Formula; Space group; Case; Functional; Remark; Result
inverse perovskite Ca3NTl; -; neutral N-site vacancy, 40-atom supercell, referenced to the pure elements; LDA; doubtful: it includes the strain energy of another functional's geometry; formation enthalpy 1.7 eV
Mn2GeBr6; C2/m; sheet, 2 layers; rMS-RPBEl; -; ionization potential (IP) 6.1 eV
Hf2CrMn3; R-3m; Ti substituting for Mn, 1 in 12; r2SCAN; doubtful; "cell length a 5.223 Å; c lattice constant 12.13 Å; average of the 6 shortest interatomic distances from the doping site 2.601 Å; relative change in mean atomic volume 2.472 %"
AgAlSSe; I2_12_12_1, #24; Mg incorporated on the Al sublattice, substituted fraction x = 1/8; BEEF-vdW; doubtful; "total magnetic moment per cell 0.493 μB; highest spin moment of any atom 0.068 μB"
Ga4La3Y; P4/mmm, #123; neutral Y-site vacancy, 32-atom supercell; r2SCAN; -; density of states N(E) averaged over approximately E_F ± 0.4 eV 0.642 states/eV per atom
Ge2HfO8Si; Immm, #71; -; LDA; -; electron effective mass 0.32 m0
I5K3Na2; Immm, #71; S incorporated on the I sublattice (next to 4 K and 2 Na), substituted fraction x = 1/15; GW (G₀W₀@r²SCAN); doubtful; calculated largest energy gap near the Fermi level 3.088 eV
Al4In2N3P3; P3m1, #156; Ge incorporated on the Al sublattice (site 4 of 4), substituted fraction x = 1/12; PET-OMat-S (machine-learned potential); -; energy of substitution 1.1 eV
TiPd2Zn3; P4mm; Li substituting for Zn (next to 5 Pd, 1 Ti and 8 Zn), 1 in 12; PBEsol; -; "density of states N(E) averaged over approximately E_F ± 0.4 eV 0.561 states/eV per atom; spin polarisation of the electronic states near the Fermi level 2.88 %; highest spin moment of any atom 0.477 μB"
Al3GeIrSnY3; P3, #143; -; vdW-DF3-opt2; -; density of states N(E) averaged over approximately E_F ± 0.4 eV 0.300 states/eV per atom
Pb7STe6; C2/m; -; r2SCAN; -; "cell length a 7.905 Å; length of lattice vector b 4.564 Å; c lattice constant 26.19 Å"
AsGa2In2Sb3; P3m1, #156; Te incorporated on the As sublattice, substituted fraction x = 1/4; r2SCAN; doubtful; "total magnetic moment per cell 0.444 μB; highest spin moment of any atom 0.078 μB"
VW; Imma; (001) surface, 17.4 Å film; mBEEF; doubtful: it includes the strain energy of another functional's geometry; surface energy σ 3.1 J/m2
CuRh8; I4/mmm, #139; (100) face, 8.0 Å thick film; HSE06; -; vacuum work function 4.2 eV
MoTa2V3; R-3m, #166; -; HSE06; doubtful: it includes the strain energy of another functional's geometry; TaV2–TaMo2 mixing energy (Fd-3m endmembers as reference) -120.6 meV per atom
FePd2Zn; -; (110) film, about 8 Å thick, with Ga for the outermost Zn; HSE06; -; vacuum work function 4.4 eV
Ag2GeHgS3Se; Cm, #8; (010) face, 7.9 Å thick film; r2SCAN; -; surface energy σ 0.3 J/m2
Ge5Sn2; P-1, #2; P incorporated on the Ge sublattice (site 2 of 5), substituted fraction x = 1/20; r²SCAN+D3(BJ)+SOC; -; density of states N(E) averaged over approximately E_F ± 0.4 eV 0.141 states/eV per atom
AsGdOZn; P4/nmm, #129; neutral Zn-on-As antisite defect, 32-atom supercell; HSE06; -; "calculated largest energy gap near the Fermi level 0.298 eV; calculated electronic gap between occupied and empty levels 0.000 eV; highest spin moment of any atom 6.849 μB"
BaLa2O5Pd; P4/mbm, #127; -; r2SCAN; -; "calculated largest energy gap near the Fermi level 2.797 eV; calculated electronic gap between occupied and empty levels 2.797 eV"
Br4KRb2Tl; P2/m, #10; Te incorporated on the Br sublattice (next to 2 K, 3 Rb and 1 Tl), substituted fraction x = 1/16; TM; -; "calculated largest energy gap near the Fermi level 2.416 eV; calculated electronic gap between occupied and empty levels 0.462 eV"
Cd5Se6Zn; P1, #1; In incorporated on the Cd sublattice (site 1 of 5), substituted fraction x = 1/10; PET-OMAD-S (machine-learned potential); -; energy of substitution 0.5 eV
GaHf3N2; P6_3/mmc, #194; Si incorporated on the Ga sublattice, dopant: Si, 12.5%; HSE12; -; density of states N(E) averaged over approximately E_F ± 0.4 eV 0.224 states/eV per atom
AuBi3Cu5Sn3; P3m1, #156; neutral Sn-site vacancy (site 2 of 3), 36-atom supercell; r²SCAN+SOC; -; density of states N(E) averaged over approximately E_F ± 0.4 eV 0.372 states/eV per atom